V2Ti2CN in Pm was studied in GGA-PBEsol (remark: doubtful: it relaxed to a cell whose proportions differ from the given one's by over 8%), where its longitudinal sound speed in the polycrystalline material equals 8.199 km s⁻¹, its speed of sound (shear waves, polycrystal) equals 4.463 km s⁻¹ and its Debye characteristic temperature from elastic data equals 659.2 K.
Within MACE-MPA-0 (machine-learned potential), Al5InSbAs5 in Cm is found to have a longitudinal sound speed in the polycrystalline material of 4.386 km s⁻¹, a speed of sound (shear waves, polycrystal) of 2.168 km s⁻¹ and a Debye characteristic temperature from elastic data of 245.2 K.
Ru<sub>3</sub>Rh in Pm-3m was studied in GGA-PBEsol, where its longitudinal sound speed in the polycrystalline material equals 7.042 km s⁻¹, its speed of sound (shear waves, polycrystal) equals 4.153 km s⁻¹ and its Debye characteristic temperature from elastic data equals 577.1 K.
Within HSE, Gd3GaO6 in R3 is found to have a longitudinal sound speed in the polycrystalline material of 5.350 km s⁻¹, a speed of sound (shear waves, polycrystal) of 2.738 km s⁻¹ and a Debye characteristic temperature from elastic data of 382.9 K.
GdPdZn<sub>2</sub>Al in Imm2 was studied in r²SCAN, where its longitudinal sound speed in the polycrystalline material equals 4.103 km s⁻¹, its speed of sound (shear waves, polycrystal) equals 1.841 km s⁻¹ and its Debye characteristic temperature from elastic data equals 234.0 K.
Li<sub>4</sub>Hf<sub>2</sub>ZnIn<sub>5</sub> in I4/mmm was studied in GGA-PBEsol, where its longitudinal sound speed in the polycrystalline material equals 3.629 km s⁻¹, its speed of sound (shear waves, polycrystal) equals 2.102 km s⁻¹ and its Debye characteristic temperature from elastic data equals 264.1 K.
Within MACE-MPA-0 (machine-learned potential), Sr<sub>3</sub>ZnO in Pm-3m is found to have a longitudinal sound speed in the polycrystalline material of 3.878 km s⁻¹, a speed of sound (shear waves, polycrystal) of 2.367 km s⁻¹ and a Debye characteristic temperature from elastic data of 256.6 K.
Zr2AlB6 in R-3m was studied in BEEF-vdW, where its longitudinal sound speed in the polycrystalline material equals 9.524 km s⁻¹, its speed of sound (shear waves, polycrystal) equals 5.997 km s⁻¹ and its Debye characteristic temperature from elastic data equals 918.0 K.
HfNb<sub>5</sub>Au<sub>2</sub> in P-4m2 was studied in GGA-PBEsol, where its longitudinal sound speed in the polycrystalline material equals 4.848 km s⁻¹, its speed of sound (shear waves, polycrystal) equals 2.445 km s⁻¹ and its Debye characteristic temperature from elastic data equals 313.1 K.
Within HISS, AlCoIrNi in Pmmm (remark: doubtful: it relaxed to a cell whose proportions differ from the given one's by over 8%) is found to have a longitudinal sound speed in the polycrystalline material of 4.827 km s⁻¹, a speed of sound (shear waves, polycrystal) of 2.279 km s⁻¹ and a Debye characteristic temperature from elastic data of 326.0 K.
ZrTa3Ga2 in Fmm2 was studied in GGA-PBEsol, where its longitudinal sound speed in the polycrystalline material equals 5.147 km s⁻¹, its speed of sound (shear waves, polycrystal) equals 3.013 km s⁻¹ and its Debye characteristic temperature from elastic data equals 385.7 K.
InAl<sub>3</sub>PSb<sub>3</sub> in Pmm2 was studied in HSE, where its longitudinal sound speed in the polycrystalline material equals 4.850 km s⁻¹, its speed of sound (shear waves, polycrystal) equals 2.732 km s⁻¹ and its Debye characteristic temperature from elastic data equals 297.6 K.
Ru<sub>2</sub>CuAl<sub>3</sub> in Cmmm was studied in GGA-PBEsol, where its longitudinal sound speed in the polycrystalline material equals 6.662 km s⁻¹, its speed of sound (shear waves, polycrystal) equals 3.752 km s⁻¹ and its Debye characteristic temperature from elastic data equals 528.0 K.
In6PSb2As3 in C2 was studied in PET-MAD-S 1.6 (machine-learned potential), where its longitudinal sound speed in the polycrystalline material equals 3.908 km s⁻¹, its speed of sound (shear waves, polycrystal) equals 2.074 km s⁻¹ and its Debye characteristic temperature from elastic data equals 222.2 K.
ScNbW<sub>4</sub> in F-43m was studied in PET-OMAD-S (machine-learned potential), where its longitudinal sound speed in the polycrystalline material equals 4.922 km s⁻¹, its speed of sound (shear waves, polycrystal) equals 2.530 km s⁻¹ and its Debye characteristic temperature from elastic data equals 324.9 K.
Within HSE, TiOs<sub>2</sub>Pb in Fm-3m is found to have a longitudinal sound speed in the polycrystalline material of 4.955 km s⁻¹, a speed of sound (shear waves, polycrystal) of 2.674 km s⁻¹ and a Debye characteristic temperature from elastic data of 352.5 K.